Calculated properties

We ran r2SCAN, for one domain at 0 K on ordered MgSe₀.₅S₀.₅ (P4̄m2) and found that its absolute value of the piezoelectric charge constant d_33 along the c axis is 0.0 pC/N.

When NaAlSiS4 (I222) is calculated with r2SCAN, for one domain at 0 K, the absolute value of the piezoelectric charge constant d_33 along the c axis is 0.0 pC/N.

When NaBaCoH6 (P63mc) is calculated with r2SCAN, for one domain at 0 K, the absolute value of the piezoelectric charge constant d_33 along the c axis is 17.5 pC/N.

We ran r2SCAN+rVV10, for one domain at 0 K on Na₂AgBiBr₆ (R3) and found that its absolute value of the piezoelectric charge constant d_33 along the c axis is 0.5 pC/N.

We ran r2SCAN+rVV10, for one domain at 0 K on Cs2TeSe2 (Imm2) and found that its absolute value of the piezoelectric charge constant d_33 along the c axis is 321.7 pC/N.

When Ba(BH4)Br (R3m) is calculated with r2SCAN, for one domain at 0 K, the absolute value of the piezoelectric charge constant d_33 along the c axis is 20.0 pC/N.

When zinc zirconate (R3c) is calculated with r2SCAN, for one domain at 0 K, the absolute value of the piezoelectric charge constant d_33 along the c axis is 4.1 pC/N.

We ran r2SCAN, for one domain at 0 K on BeCN2 (Cmc21) and found that its absolute value of the piezoelectric charge constant d_33 along the c axis is 0.0 pC/N.

We ran r2SCAN, for one domain at 0 K on lithium orthovanadate (Pmn2₁) and found that its absolute value of the piezoelectric charge constant d_33 along the c axis is 10.7 pC/N.

When Ga2SnSiS6 (P1) is calculated with r2SCAN+rVV10, for one domain at 0 K, the absolute value of the piezoelectric charge constant d_33 along the c axis is 8.1 pC/N.

When K₂TcH₉ (P6̄2m) is calculated with r2SCAN, for one domain at 0 K, the absolute value of the piezoelectric charge constant d_33 along the c axis is 0.0 pC/N.

We ran PBEsol, for one domain at 0 K on sodium hexafluoroantimonate (P312) and found that its absolute value of the piezoelectric charge constant d_33 along the c axis is 0.0 pC/N.

We ran r2SCAN, for one domain at 0 K on disodium hydrogen phosphate (Pmn2₁) and found that its absolute value of the piezoelectric charge constant d_33 along the c axis is 10.8 pC/N.

When KLi6I7 (Cmc21) is calculated with r2SCAN+rVV10, for one domain at 0 K, the absolute value of the piezoelectric charge constant d_33 along the c axis is 23.7 pC/N.

We ran r2SCAN+rVV10, for one domain at 0 K on K2TeS2 (Imm2) and found that its absolute value of the piezoelectric charge constant d_33 along the c axis is 89.4 pC/N.

We ran r2SCAN, for one domain at 0 K on beta-mercuric iodate and found that its absolute value of the piezoelectric charge constant d_33 along the c axis is 0.0 pC/N.

We ran r2SCAN, for one domain at 0 K on K₃TaO₄ (Pmn2₁) and found that its absolute value of the piezoelectric charge constant d_33 along the c axis is 43.7 pC/N.

We ran r2SCAN, for one domain at 0 K on NaBiCr₂O₈ (I4̄m2) and found that its absolute value of the piezoelectric charge constant d_33 along the c axis is 0.0 pC/N.

We ran LDA, for one domain at 0 K on lithium tetraiodoaluminate (I4̄) and found that its absolute value of the piezoelectric charge constant d_33 along the c axis is 0.0 pC/N.

We ran r2SCAN, for one domain at 0 K on hexagonal BiPO4 (P3121) and found that its absolute value of the piezoelectric charge constant d_33 along the c axis is 0.0 pC/N.

We ran r2SCAN, for one domain at 0 K on zirconyl sulfate (I4̄m2) and found that its absolute value of the piezoelectric charge constant d_33 along the c axis is 0.0 pC/N.

We ran r2SCAN, for one domain at 0 K on RbNaSiO3 (Pna21) and found that its absolute value of the piezoelectric charge constant d_33 along the c axis is 6.1 pC/N.

When Cs₂AsCl₅ (I4mm) is calculated with r2SCAN+rVV10, for one domain at 0 K, the absolute value of the piezoelectric charge constant d_33 along the c axis is 2.4 pC/N.

We ran r2SCAN, for one domain at 0 K on Sm3NbO7 (Ama2) and found that its absolute value of the piezoelectric charge constant d_33 along the c axis is 36.0 pC/N.

We ran r2SCAN+rVV10, for one domain at 0 K on lithium tellurite (Cmc2₁) and found that its absolute value of the piezoelectric charge constant d_33 along the c axis is 66.0 pC/N.

We ran r2SCAN, for one domain at 0 K on HF (Cmc21) and found that its absolute value of the piezoelectric charge constant d_33 along the c axis is 16.2 pC/N.

When BeSnF4 (C2221) is calculated with r2SCAN, for one domain at 0 K, the absolute value of the piezoelectric charge constant d_33 along the c axis is 0.0 pC/N.

When Li2CaSnS4 (Pmn21) is calculated with PBEsol, for one domain at 0 K, the absolute value of the piezoelectric charge constant d_33 along the c axis is 65.7 pC/N.

When ZrSnO4 (Pnc2) is calculated with r2SCAN, for one domain at 0 K, the absolute value of the piezoelectric charge constant d_33 along the c axis is 3.7 pC/N.

We ran r2SCAN, for one domain at 0 K on sodium thioarsenate (Pmn2₁) and found that its absolute value of the piezoelectric charge constant d_33 along the c axis is 44.2 pC/N.

When TiPN₃ (Amm2) is calculated with r2SCAN, for one domain at 0 K, the absolute value of the piezoelectric charge constant d_33 along the c axis is 4.8 pC/N.

When strontium lanthanum aluminate (I4mm) is calculated with r2SCAN, for one domain at 0 K, the absolute value of the piezoelectric charge constant d_33 along the c axis is 8.8 pC/N.